First-principles data

HgSe (mercury selenide) (space group R3m), with the lattice vectors of CdSe / DFT-PBEsol / minimum optical phonon frequency ω_min at the Γ point (imaginary modes negative) 14.72 cm⁻¹
BaCa4La2Ni2Sr (space group I4/mmm) / HISS / calculated band gap 0.00 eV
TiIrRhGa intermetallic (space group F-43m) / DFT (r2SCAN) / E_form -0.86 eV/atom
TiS (titanium monosulfide) (space group P63/mmc), under +3% shear between [11-20] and [1-100] / DFT (r2SCAN) / electronic density of states near the Fermi level (within about 0.2 eV) 0.583 states/eV per atom / ⟨vF⟩ 2.736 10⁵ m/s / strain energy Es 1.753 meV/atom / shear stress 1.587 GPa
Ba4Se3Te (space group R-3m) / TASK / directionally averaged hole effective mass (harmonic mean) 0.848 mₑ
Ca2GeSe4Sn (space group P2/m), -2.25% (001) biaxial strain / MACE-MPA-0 (machine-learned potential) / strain energy Es 6.827 meV/atom / avg. in-plane stress (+ = tension) -1.870 GPa
Mg2Y3Hf (space group P4/mmm) / rMS-RPBEl / E_form 0.00 eV/atom
titanium copper germanide (Ti2CuGe) (space group P4/mmm), -1% (001) biaxial strain / r²SCAN+rVV10+SOC / average volume per atom 14.4 Å³ per atom
Ag2MgSSe3Si (space group Cm) / MACE-MPA-0 (machine-learned potential) / minimum optical phonon frequency ω_min at the Γ point (imaginary modes negative) 39.26 cm⁻¹
Mg2H2O3 (space group P-3m1) / DFT (LDA) / calculated lowest direct band-gap energy E_dir 4.247 eV
Sc3Cu2Zn3 intermetallic (space group P-62m) / hybrid DFT (HSE06) / average volume per atom 17.7 Å³ per atom
Ti2C (dititanium carbide) (space group Cmcm), with the lattice vectors of Ti2O / vdW-DF-cx / electronic density of states near the Fermi level (within about 0.2 eV) 0.606 states/eV per atom
O8SiSn3 (space group P-4m2), external pressure of 2.5 GPa / DFT (r2SCAN) / minimum optical phonon frequency ω_min at the Γ point (imaginary modes negative) -255.2 cm⁻¹
Au2Ga2TeSe3 (space group C2) / DFT (r2SCAN) / theoretical density 7.243 g/cm^3 / average nearest-neighbor distance ⟨dNN⟩ 2.481 Å / a-axis lattice constant 12.54 Å / unit-cell edge length b 6.080 Å / c-axis length 6.048 Å / conventional unit cell angle β 116.8 degrees
Cu2GeSiSr (space group I4mm), with the lattice vectors of SrAg2GeSi / hybrid DFT (HSE06) / electronic density of states near the Fermi level (within about 0.2 eV) 0.313 states/eV per atom
HfSe2Te2Ti (space group P-3m1), +1% [11-20] uniaxial strain / HSE06+D3(BJ) (remark: without LO-TO splitting) / maximum zone-center phonon frequency (no LO-TO splitting) 306 cm⁻¹